According to r²SCAN, an O atom (bonded to 2 In and 2 Zn; 3.92 Å from the defect) at interstitial H (charge +1; as a hydroxyl; nearest metals Zn at 2.2 Å, Zn at 2.5 Å, In at 2.6 Å, In at 2.7 Å and Ga at 2.9 Å) in amorphous InGaZnO_x (In/Ga/Zn molar ratio 5/1/6) (remark: such values missed their lab check; a learned potential made the glass) has a quadrupole coupling C_Q of ¹⁷O of -2.09 MHz and a field-gradient asymmetry η of 0.87.
At the r2SCAN+rVV10 level, TiCp2Me2 adsorbed on bare Cu(111) (non-dissociative adsorption, θ = 1.14 nm⁻²) shows a deformation energy of the surface of 0.02 eV, a deformation energy of the adsorbate of 0.07 eV, an interaction energy of the deformed adsorbate and surface of -1.04 eV and a nonlocal dispersion term of the adsorption energy of -0.65 eV.
At the r2SCAN ΔSCF on r2SCAN+rVV10 geometries level, a surface O atom (bonded to Zn, In and Ga; 2.3 Å below the adsorbate-free surface's top heavy atom) beside intact adsorbed SiMe3(NHSiMe3) on bare non-crystalline InGaZnO$_{4}$ (adsorbed at a surface density of 0.86 × 10¹⁴ per cm²) (remark: its lab check passed, but had no case like this; one small patch, and a learned potential made the glass; a bond of the surface opens) shows a core-level O 1s binding energy (from the vacuum level of the adsorbate-free surface, calibrated to one measured line) of 536.29 eV, a core-level O 1s binding-energy shift (relative to the substrate's own line) of 0.25 eV, an initial-state part of the O 1s shift (relative to the substrate's own line) of 0.54 eV and a final-state (screening) part of the O 1s shift (relative to the substrate's own line) of -0.29 eV.
According to rev-vdW-DF2, MoO$_{2}$Br adspecies on the Si termination of Mo$_{3}$Si(110) (remark: this method missed its lab check on binding energies) has a harmonic free energy of adsorption at 10 Pa (200 °C) of -2.90 eV, a harmonic free energy of adsorption at 10 Pa (300 °C) of -2.60 eV and a harmonic free energy of adsorption at 10 Pa (400 °C) of -2.30 eV.
At the HSE level, wurtzite AlN with 4.17% Mg and 4.17% Zr on the cation sublattice (σ = 0, single SQS configuration, Al$_{44}$Mg$_{2}$Zr$_{2}$N$_{48}$) (remark: not checked against measurements) shows a lattice constant a of 3.139 Å and a lattice constant c of 4.986 Å.
At the GGA-PBEsol level, the 8-formula-unit SrTiO$_{3}$ perovskite supercell with 4 Ba substituted for Sr (one quasi-random cell, (001) film at -2% biaxial strain, space group P42mc, pseudocubic axes a ≤ b, single domain at 0 K and fixed strain) (remark: the same calculation in r2SCAN+rVV10 missed its lab check; for one orientation of the dopants; the cell is polar, so this may be a frozen ferroelectric's response; omits the quantum motion that keeps real SrTiO3 non-polar) shows a permittivity between fields of ±1 MV/cm (normal to the film) of 30.0, a polarization induced by 1 MV/cm (normal to the film, in the stiffer sense) of 2.47 μC/cm² and an energy density stored at 1 MV/cm (normal to the film, in the stiffer sense) of 1.22 J/cm³.
At the transition-state theory on rev-vdW-DF2//r2SCAN+rVV10 level, the etch step (*O)2Si(OH)2 + HBr(g) → (*O)2SiBr(OH) + H2O(g) (HBr replacing OH) on α-quartz SiO2(0001) with 9.7 geminal silanols per nm² (1.44 nm² cell) (remark: r2SCAN+rVV10 missed its lab check on barriers) shows a log10 of the rate of crossing the barrier in s⁻¹ (from the gas at 1 Torr, per free site, 25 °C) of -13.7, a log10 of the rate of crossing the barrier in s⁻¹ (from the gas at 1 Torr, per free site, 250 °C) of -6.9, a log10 of the rate of crossing the barrier in s⁻¹ (from the gas at 1 Torr, per free site, 600 °C) of -3.2, a log10 of the rate constant of crossing the barrier in s⁻¹ (from the adsorbed state, 25 °C) of -7.0 and a log10 of the rate constant of crossing the barrier in s⁻¹ (from the adsorbed state, 250 °C) of 0.9.
At the GGA-PBEsol level, zirconium in an interstitial position ($\mathrm{Zr_{i}}$) in monoclinic hafnia (in the lowest-energy configuration along its migration path) (remark: a rival form or path lies close; not checked against measurements) shows a relaxation volume (charge +4, Fermi level at the valence band top) of 18.0 Å³ and a relaxation volume (charge +4, Fermi level at the conduction band bottom) of 24.0 Å³.
At the one-shot HSE06 on r2SCAN+rVV10 orbitals and geometries level, a free-standing (001) slab of monoclinic (P21/c) ZrO$_{2}$ with 2 cation layers (nothing adsorbed on either face) (remark: this method missed its lab check; it may have no barrier to the lower form; only metastable; the k-mesh can miss a band edge) shows an ionisation energy (from the bulk band edge, mean of both faces) of 7.96 eV.
At the r2SCAN+rVV10 level, Y dopant on the Hf site at the 180° (010) domain wall in orthorhombic Pca2_1 Hf$_{0.5}$Zr$_{0.5}$O$_{2}$ (with the tetragonal pattern reversed and the polar layers in register, which is locally Pbca, cations ordered in planes that alternate along c, at +1% biaxial strain across the polar axis, charge -1, defect at (0, 0, 0) of the non-polar parent's cell, one defect per 53 Å² of wall, wall moving with oxygen crossing the cation plane) (remark: not checked against measurements) shows a barrier for the same area of wall without the defect of 0.780 eV.
At the RPBE-D3//r2SCAN+rVV10 level, XeF2 adsorbed on fluorinated α-Al2O3(0001), with 15.3 bridging F per nm² (coverage 0.73 per nm², intact) (remark: not checked against measurements) shows an adsorption energy (negative if bound) of -0.22 eV.
According to r2SCAN with half a core hole, an O atom (neighbours Ga at 1.90 Å (which has 5 O), In at 2.12 Å (6 O), In at 2.22 Å (6 O), Zn at 2.27 Å (5 O)) in amorphous InGaZnO_x (In/Ga/Zn molar ratio 4/1/1) (quenched structure 4 without defects, reorganized into a lower-energy form, spectrum broadened by 1 eV, energy scale aligned using the measured ZnO peak) (remark: not checked against measurements; a learned potential made the glass) has a peak cross-section of the O K-edge absorption (1st of 2 peaks) of 1.17 Mb and a peak cross-section of the O K-edge absorption (2nd of 2 peaks) of 1.18 Mb.
At the r²SCAN level, an O atom (neighbours Zn at 1.93 Å (which has 4 O), Zn at 1.93 Å (4 O), In at 2.01 Å (4 O); 2.78 Å from the defect) at an O vacancy holding one H (charge +1; as H on metal; the missing O was bonded to 3 In; nearest metals In at 2.1 Å, In at 2.2 Å, In at 2.9 Å, In at 3.5 Å and Zn at 3.6 Å) in amorphous In-Zn oxide (In:Zn = 1:5) (remark: not checked against measurements; a learned potential made the glass; without the cell's charged background, about 0.2 eV higher per unit of positive charge; with the core hole its sign may differ) shows an initial-state O 1s binding-energy shift (relative to its element's mean in the defect-free film) of -0.03 eV and an initial-state O 1s binding-energy shift (relative to the same atom without the defect) of 0.47 eV.
At the r²SCAN level, an O atom (bonded to 1 In, 1 Ga and 2 Zn; 3.01 Å from the defect) at interstitial H (charge -1; as a hydroxyl; nearest metals Zn at 2.3 Å, Zn at 2.5 Å, In at 2.5 Å, In at 2.8 Å and Ga at 3.0 Å) in amorphous In-Ga-Zn oxide (In:Ga:Zn = 3:1:1) (remark: not checked against measurements; a learned potential made the glass; metals trap two of the electrons, and in HSE06 such forms are almost never as stable as charge +1; includes a lasting rearrangement of the glass; without the cell's charged background, about 0.2 eV higher per unit of positive charge; with the core hole its sign may differ) shows an initial-state O 1s binding-energy shift (relative to its element's mean in the defect-free film) of 0.02 eV and an initial-state O 1s binding-energy shift (relative to the same atom without the defect) of 0.01 eV.
According to r2SCAN+rVV10//rev-vdW-DF2, the bond scission step SiI$_{3}$OCH(CH$_{2}$N(CH$_{3}$)$_{2}$)(CH$_{3}$)* → SiI$_{2}$OCH(CH$_{2}$N(CH$_{3}$)$_{2}$)(CH$_{3}$)* + I* on the Si termination of NiSi$_{2}$(111) (remark: the same calculation in rev-vdW-DF2 missed its lab check) has an activation barrier from the adsorbed reactant of 0.40 eV and an energy of the transition state relative to the gas-phase reactant of -1.07 eV.
According to rev-vdW-DF2, Ru(C$_{6}$H$_{6}$) on the (0001) surface of ruthenium has a shortest bond from adsorbate Ru to surface Ru of 2.50 Å, a longest Ru-C bond length within the adsorbate of 2.29 Å and a C-C bond length within the adsorbate of 1.42 Å.
At the LAK with a full core hole on r2SCAN geometries level, the mean spectrum of 8 random O atoms in amorphous In-Ga-Zn oxide (In:Ga:Zn = 1:2:1) (defect-free, quenched sample 4, 1 eV broadening, energy scale calibrated to ZnO's measured peak) (remark: such values missed their lab check; a learned potential made the glass) shows an onset of the O K-edge absorption (where the cross-section reaches 0.25 Mb) of 532.14 eV, a centroid of the O K-edge absorption (over 528 to 548 eV) of 538.52 eV and a peak energy of the O K-edge absorption (the only peak) of 534.2 eV.
According to CCSD(T)//ωB97X-D3(BJ), the gas-phase dissociative ionization e⁻ + RuCl2(NH2) → RuCl(NH2) + Cl⁺ + 2 e⁻ (remark: not checked against measurements) has a thermochemical threshold energy at 0 K of 15.96 eV.
At the r2SCAN+rVV10 level, layered hexagonal (held flat) Al0.67Sc0.33N with Ga on 16.7% of the cation sites (clamped to the wurtzite phase's (0001) plane at +1% biaxial strain, one quasi-random Al24Sc16Ga8N48 cell) shows a mean Bader charge of Al of 2.51 e, a mean Bader charge of Sc of 1.86 e, a mean Bader charge of Ga of 1.69 e and a mean Bader charge of N of -2.16 e.
According to harmonic transition-state theory on rev-vdW-DF2, the reaction Ir(cyclo[CCHCHCHCH])* → Ir* + cyclo[CCHCHCHCH]* on Si-terminated IrSi(011) (axes b < a < c) (remark: this method missed its lab check on barriers; the saddle has no imaginary mode on a rigid slab) has a log10 of the forward rate constant in s⁻¹ (200 °C) of -3.7, a log10 of the forward rate constant in s⁻¹ (300 °C) of -0.8, a log10 of the forward rate constant in s⁻¹ (400 °C) of 1.2 and a log10 of the backward rate constant in s⁻¹ (300 °C, per site at unit coverages) of 9.0.
At the HISS level, a beryllium substitutional (BeC) in carbon (Fd$\bar{3}$m) (total magnetic moment 3 μB for q = +1 and 2 μB for q = 0) (remark: the spin is unsure; such values missed their lab check) shows a relaxation energy (charge +1, from the geometry of charge 0) of 0.29 eV, a Huang Rhys factor (charge +1, from the geometry of charge 0) of 2.8, an effective phonon energy (charge +1, along the +1/0 configuration coordinate) of 104 meV, a relaxation energy (charge 0, from the geometry of charge +1) of 0.36 eV, a Huang Rhys factor (charge 0, from the geometry of charge +1) of 2.8 and an effective phonon energy (charge 0, along the +1/0 configuration coordinate) of 127 meV.
At the ωB97M-V//ωB97X-D3(BJ) level, the gas-phase dissociative electron attachment e⁻ + MgMe(NH2) → MgMe⁻ + NH2 (remark: not checked against measurements) shows a thermochemical threshold energy at 0 K of 2.80 eV.
According to LAK ΔSCF on r2SCAN geometries, an O atom (neighbours Ga at 1.87 Å (which has 4 O), Ga at 1.88 Å (4 O), Ga at 2.04 Å (5 O)) in amorphous InGaZnO_x (In/Ga/Zn molar ratio 1/3/2) (non-defective cell, melt-quench realization 2) (remark: not checked against measurements; a learned potential made the glass) has a core-level O 1s binding-energy shift (relative to its element's mean in the defect-free film) of 0.57 eV.
According to rev-vdW-DF2//r2SCAN+rVV10, the reaction [C2H5O]* + Hf(OtBu)4 → OtBu* + [C2H5O]Hf(OtBu)3 (Hf(OtBu)4 = tetrakis(tert-butoxo)hafnium) at a full inhibitor layer of ethanol (bound by EtOH → C2H5O* + ½ H2; 6.7 per nm²) on bare W(110) (1.48 nm² cell) (remark: not checked against measurements; from a constrained structure, not a true saddle) has a transition-state energy (relative to the separated reactants) of 4.97 eV and an activation barrier (from the adsorbed state) of 5.66 eV.
According to RPBE ΔSCF on r2SCAN+rVV10 geometries, a C atom (bonded to 2 O and C, and to Ni of the surface) of intact adsorbed CF3COOH on clean NiAl(110) (adsorbed at a surface density of 1.08 × 10¹⁴ per cm²) (remark: its lab check passed, but had no case like this) has a core-level C 1s binding energy (from the Fermi level, calibrated to one measured line) of 286.61 eV.
At the RPBE//rev-vdW-DF2 level, Pd$_{5}$Al (Pnma) (remark: not checked against measurements; counts from a falsely ferromagnetic state of an element) shows a harmonic free energy of formation at 200 °C of -0.449 eV/atom, a harmonic free energy of formation at 300 °C of -0.448 eV/atom and a harmonic free energy of formation at 400 °C of -0.448 eV/atom.
According to HSE06 on r2SCAN geometries, an O atom (bonded to 1 In and 2 Ga; 3.47 Å from the defect) at interstitial H (charge +1; as a hydroxyl; nearest metals Ga at 2.3 Å, Ga at 2.4 Å, Ga at 2.5 Å, Ga at 2.8 Å and Ga at 3.4 Å) in amorphous In-Ga-O with In:Ga = 1:5 (remark: such values missed their lab check; a learned potential made the glass; includes a lasting rearrangement of the glass) has a quadrupole coupling C_Q of ¹⁷O of 4.51 MHz.
According to r2SCAN-D4//ωB97X-D3(BJ), the gas-phase dissociation NbF4(NHMe) → NbF3(NHMe) + F (remark: not checked against measurements) has a bond dissociation energy at 0 K of 5.58 eV.
At the RPBE//rev-vdW-DF2 level, the reaction HCOO* → HCO* + O* on Rh(111) shows an activation barrier from the adsorbed reactant of 1.40 eV.
At the rev-vdW-DF2 level, substitutional Cu at a lattice site 1.9 Å below the ferromagnetic Co(0001) surface shows a height of Cu above the clean surface's top atoms of -1.97 Å, a displacement of Cu from the lattice site of 0.03 Å, a distance from Cu to the nearest Co of 2.46 Å, a Bader charge of Cu of -0.07 e, a change in the slab's magnetic moment of -1.7 μB and a largest displacement of a host atom of 0.03 Å.
At the r²SCAN level, indium(III) arsenide (F$\bar{4}$3m) (under uniaxial tension along [100], all other stress components relaxed) shows a volume change (at 1% tensile strain) of 0.3 %, a volume change (at 2.5% tensile strain) of 0.7 %, a volume change (at 5% tensile strain) of 1.6 %, a volume change (at 7.5% tensile strain) of 2.4 %, a volume change (at 10% tensile strain) of 3.4 % and a volume change (at 12.5% tensile strain) of 4.4 %.
At the DFT-LDA level, polar o-Hf$_{0.5}$Zr$_{0.5}$O$_{2}$ with 6.25% of the cations replaced by Sc and 1.56% of the O sites left vacant as compensation ((111) epitaxial film, +2% biaxial strain, alloy modeled by one Hf$_{15}$Zr$_{15}$Sc$_{2}$O$_{63}$ SQS) (remark: not checked against measurements) shows a lattice constant a of 5.226 Å, a lattice constant b of 5.033 Å and a lattice constant c of 5.062 Å.